Computed values

crystal & space group & system & theory & remark & result \\
\hline
Hf$_2$Pd$_3$Ag & P4mm & - & HSE03 & - & N(E) within ~0.2 eV of E$_F$ 0.293 states/eV per atom \\
Ru$_4$Pd$_4$Ni & I4/mmm & - & TASK & - & N(E) within ~0.2 eV of E$_F$ 1.380 states/eV per atom \\
Sc$_2$PdSb$_3$ & P$\bar{4}$m2 & (001) biaxial strain, ε = +1.5% & DFT-HSE06 & - & N(E) within ~0.2 eV of E$_F$ 0.449 states/eV per atom \\
Ir$_3$Co$_4$Rh & P4mm & - & HLE17 & - & N(E) within ~0.2 eV of E$_F$ 1.173 states/eV per atom; spin polarization near E$_F$ -39.24 %; maximum atom-resolved spin moment 2.002 μ_B \\
GdGa2 & P6/mmm & +3% uniaxial strain along [1-100] & DFT-r2SCAN & - & N(E) within ~0.2 eV of E$_F$ 0.369 states/eV per atom; mean Fermi speed 6.321 10⁵ m/s; spin polarization near E$_F$ -7.58 %; maximum atom-resolved spin moment 6.875 μ_B; elastic strain energy 9.678 meV/atom; uniaxial normal stress (compression negative) 4.867 GPa \\
SrIr$_2$B$_2$ & Fddd & - & DFT-r2SCAN & - & N(E) within ~0.2 eV of E$_F$ 0.160 states/eV per atom \\
PbHgS$_2$ & Amm2 & under 4 GPa & DFT (LDA) & - & N(E) within ~0.2 eV of E$_F$ 0.213 states/eV per atom; mean Fermi speed 5.385 10⁵ m/s \\
Pd$_2$AuCuSn$_4$ & P$\bar{3}$m1 & - & LAK & doubtful & N(E) within ~0.2 eV of E$_F$ 0.338 states/eV per atom \\
AsSb & P6$_3$mc & - & HSE12s & - & N(E) within ~0.2 eV of E$_F$ 0.336 states/eV per atom; mean Fermi speed 4.461 10⁵ m/s \\
Li3ScBi2 & P-3m1 & on the lattice of Li3YBi2 & r²SCAN-L & - & N(E) within ~0.2 eV of E$_F$ 0.140 states/eV per atom \\
MgNi$_2$B$_2$ & I4/mmm & - & HSE12s & - & N(E) within ~0.2 eV of E$_F$ 0.403 states/eV per atom; G$_H$ 82.03 GPa; Young's modulus (Voigt–Reuss–Hill average) 215.8 GPa; c$_{11}$ 256.4 GPa; c$_{12}$ 163.8 GPa; c$_{13}$ 153.7 GPa \\
TaRhAl$_5$ & P4/mmm & - & rSCAN & - & N(E) within ~0.2 eV of E$_F$ 0.419 states/eV per atom \\